Computed values

r2SCAN molecular dynamics predicts that the recoil ejection of CuH from the surface of initially bare Cu(111), then modified (added H: 9.1 per nm²) (kick along the outward normal to the group CuH as a whole with ligands that it shared with its neighbours, which has 9 Cu-Cu, 1 Cu-H and 2 H-Cu bonds to the surface and whose Cu lies 0.93 Å below the highest atom, 0.66 nm² cell at 0 K, one trajectory after a recoil of 5.359 eV, the departing fragment being the kicked atoms with any ligands that hung on them, less any that have broken away) has a F_restore on the departing fragment, t = 136.15 fs of 0.81 eV/Å and a F_restore on the departing fragment, t = 188.49 fs of 0.27 eV/Å.
r2SCAN molecular dynamics predicts that the recoil ejection of HfF3 from the surface of bare amorphous HfO2 plus 15.1 HF/nm² (14.88 eV recoil of HfF3 as a whole along the outward surface normal, 3 Hf-F bonds to the surface, Hf 1.54 Å below the highest atom, 1.19 nm² cell, 0 K, single trajectory, departing fragment = kicked atoms plus any ligands still attached, minus any atoms that broke away) (remark: may be off, as the trajectory didn't conserve energy well; a learned potential made the glass) has a F_restore on the departing fragment, t = 14.8 fs of 3.83 eV/Å, a F_restore on the departing fragment, t = 31.3 fs of 3.96 eV/Å, a F_restore on the departing fragment, t = 47.8 fs of 3.97 eV/Å, a F_restore on the departing fragment, t = 67.3 fs of 3.85 eV/Å, a F_restore on the departing fragment, t = 88.3 fs of 1.89 eV/Å and a F_restore on the departing fragment, t = 110.8 fs of -4.02 eV/Å.
r2SCAN molecular dynamics predicts that the recoil ejection of Al2Cl5 from the surface of hydroxylated α-Al2O3(0001), with 15.3 bridging OH per nm², then modified (OH replaced by Cl: 15.3 per nm²) (3.395 eV recoil of Al2Cl5 as a whole along the outward surface normal, 2 Al-Cl bonds to the surface, Al 1.71 Å below the highest atom, 1.37 nm² cell, 0 K, single trajectory, departing fragment = kicked atoms plus any ligands still attached, minus any atoms that broke away) has a F_restore on the departing fragment, t = 266.04 fs of 0.25 eV/Å, a F_restore on the departing fragment, t = 317.03 fs of 0.34 eV/Å, a F_restore on the departing fragment, t = 368.03 fs of 0.23 eV/Å, a F_restore on the departing fragment, t = 425.03 fs of 0.72 eV/Å, a F_restore on the departing fragment, t = 497.03 fs of 0.98 eV/Å and a F_restore on the departing fragment, t = 617.02 fs of 0.57 eV/Å.
r2SCAN molecular dynamics gives the recoil ejection of SiF(OH) from the surface of rearranged form of amorphous SiO2 with OH, then modified (added HF: 0.7 per nm²) (kick along the outward normal to the group SiF(OH) as a whole, which has 2 Si-O bonds to the surface and whose Si lies 2.58 Å below the highest atom, 1.45 nm² cell at 0 K, one trajectory after a recoil of 15.68 eV, the departing fragment being the kicked atoms with any ligands that hung on them, less any that have broken away) (remark: a learned potential made the glass) a F_restore on the departing fragment, t = 154.25 fs of -0.80 eV/Å and a F_restore on the departing fragment, t = 191.75 fs of 1.34 eV/Å.